Calculated properties

KMgH3 [Pm-3m], electrons | HSE06 + spin-orbit coupling | Seebeck coefficient α for a doping density of 1e+18/cm³ at 600 K: -450 uV/K | Seebeck coefficient α for a doping density of 1e+19/cm³ at 600 K: -256 uV/K | Seebeck coefficient α for a doping density of 1e+20/cm³ at 600 K: -94 uV/K
LT-ZrMo2O8, free carriers (electrons) | r2SCAN + spin-orbit coupling | Seebeck coefficient α for a doping density of 1e+18/cm³ at 600 K: -584 uV/K | Seebeck coefficient α for a doping density of 1e+19/cm³ at 600 K: -387 uV/K | Seebeck coefficient α for a doping density of 1e+20/cm³ at 600 K: -199 uV/K | Seebeck coefficient α for a doping density of 1e+21/cm³ at 600 K: -70 uV/K
NaSmTe2 [No. 166], free carriers (electrons) | HSE06 | Seebeck coefficient α for a doping density of 1e+18/cm³ at 600 K: -599 uV/K | Seebeck coefficient α for a doping density of 1e+19/cm³ at 600 K: -402 uV/K | Seebeck coefficient α for a doping density of 1e+20/cm³ at 600 K: -212 uV/K | Seebeck coefficient α for a doping density of 1e+21/cm³ at 600 K: -71 uV/K
Sb2S3 [No. 166], free carriers (electrons) | HSE06 + spin-orbit coupling | Seebeck coefficient α for a doping density of 1e+18/cm³ at 600 K: -456 uV/K | Seebeck coefficient α for a doping density of 1e+19/cm³ at 600 K: -264 uV/K | Seebeck coefficient α for a doping density of 1e+20/cm³ at 600 K: -101 uV/K